First-principles data

At the HSE06 ΔSCF on r2SCAN geometries level, a Ga atom (neighbours O at 1.82, 1.90, 1.91 and 2.31 Å; H at 1.64 Å; nearest metal In at 3.02 Å; 1.64 Å from the defect) at an O vacancy holding two H (charge 0; as two H on metals; the missing O was bonded to 1 In, 1 Ga and 1 Zn; nearest metals Ga at 1.7 Å, Zn at 2.0 Å, In at 2.6 Å, Zn at 3.0 Å and In at 3.6 Å) in a-InGaZnO4 at a low density of 5.24 g/cm³ (remark: not checked against measurements; a learned potential made the glass; includes a lasting rearrangement of the glass) shows a Ga 2p chemical shift in binding energy, referenced to the average of all Ga sites in the defect-free film of 0.26 eV. According to TASK on r2SCAN geometries, Ia-3 In2O3 with 9.5×10²⁰ As atoms/cm³ occupying 3.12% of the In positions (neutral dopant in a periodic supercell, site coordinated by 6 O, undoped r2SCAN lattice parameters, site symmetry 1, without SOC) (remark: not checked against measurements; another form is close in energy, and other methods may prefer it) has a doping-induced shift of the lowest VBM-derived level of -0.287 eV, a spectral weight in the lowest-energy level arising from valence band edge splitting of 11 %, a doping-induced shift of the second-lowest sublevel of the split valence band edge of -0.107 eV, a spectral weight in the next-to-lowest level arising from valence band edge splitting of 26 %, a ΔE on doping of the third-lowest level into which the VB edge splits of -0.023 eV and a spectral weight of the third-lowest split valence-band-edge level of 8 %.